{"formula": "SnGeOF2", "sg": "C2/m", "xc": "r2SCAN+rVV10", "specific heat cv at 298 K [J g⁻¹ K⁻¹]": 0.443}
{"formula": "CaNi2Fe(PO4)3", "sg": "Imma", "xc": "r2SCAN+U", "specific heat cv at 298 K [J g⁻¹ K⁻¹]": 0.633}
{"formula": "3R-molybdenum ditelluride", "xc": "r2SCAN+rVV10", "specific heat cv at 298 K [J g⁻¹ K⁻¹]": 0.201}
{"formula": "CsBiSiS4", "sg": "P21/c", "xc": "r2SCAN+rVV10", "specific heat cv at 298 K [J g⁻¹ K⁻¹]": 0.313}